DFT results

Compound; Symmetry; Functional; Remark; Largest local moment [μ_B]; Magnetization [T]; Energetic preference for ferromagnetism over the lowest-lying alternative ordering [meV per magnetic atom]
Li₇Mn₂O₆F₃; C2/m; r²SCAN+U; the magnetic order is undecided; 2.61; 0.00; 0.0